[r²SCAN+rVV10] Ru monomer at a triangular-microfacet B step of Ru(0001) with every third edge atom replaced by Mg (remark: the adatom is metastable, as it's lower once it enters or rearranges the surface; the program warned about an electronic state; functionals disagree on its spin; the slab's magnetism may be an artefact; the added element's arrangement is assumed): energy at the step's foot relative to the terrace = -0.671 eV